Simulation summary

MoVTe4 [P-3m1], +1% biaxial strain in the (0001) plane; HSE06; maximum local spin moment: 1.476 μB
Y2Al3Si2 [C2/m, monoclinic], (100) in-plane biaxial strain of -1.2%; MACE-MPA-0 (machine-learned potential); energy difference ΔE with respect to the unstrained lattice: 3.155 meV per atom; average in-plane stress (tensile positive): -2.263 GPa
Ta6W5Nb [Immm, orthorhombic]; HISS; volume: 17 Å^3/atom
V2TeSe6 [P-31m, trigonal], lattice parameters set to Sn2TeSe6 values; r2SCAN+D3(BJ); mean nearest-neighbour distance: 2.597 Å; avg. NN distance at the V site (6 neighbors): 2.577 Å
Cs2CrClBr5 [I4mm, tetragonal]; PET-OMat-S (machine-learned potential); c44: 4.91 GPa; ν (Hill average): 0.331; vL (polycrystal): 1.759 km s⁻¹; vt (polycrystal): 0.883 km s⁻¹; Debye temperature ΘD from the average sound velocity: 89.39 K
Ti3TaIn2C2 [P3m1, trigonal]; PBEsol; c33: 268.3 GPa; c44: 103.2 GPa; ν (Hill average): 0.216; vL (polycrystal): 6.019 km s⁻¹; vt (polycrystal): 3.621 km s⁻¹; Debye temperature ΘD from the average sound velocity: 485.9 K
Ti3TeSe [Cmcm, orthorhombic]; r2SCAN+D3(BJ) (remark: doubtful); average DOS within approximately ±0.2 eV of the Fermi level: 0.621 states/eV per atom
ordered Cd0.25Hg0.25Zn0.5S [P1, triclinic]; r²SCAN; volume: 22 Å^3/atom
La2CoPt3Ge4 [P-4m2, tetragonal], AFM, alternating (110) planes; v2-sregTM; net magnetic moment μ: 0.0 μB per atom
BeMg3Te4 [P-4m2, tetragonal]; HSE06; calculated bandgap: 3.2 eV
NaLiSc2S4 [P3m1], at 8 GPa; evGW0@r2SCAN; calculated minimum vertical band gap: 4.176 eV
Y2ScRu9 [R-3m], on the lattice of Y2ScFe9; PBEsol+DMFT; calculated bandgap: 0.0 eV